Task: estimate the PBE-D4 result for protonated magnesium-substituted AlPO4 with the CHA topology.
Answer: binding of NH3 170 kJ/mol, binding of H2O 102 kJ/mol, binding of PH3 73.7 kJ/mol and largest sphere that passes 3.4 Å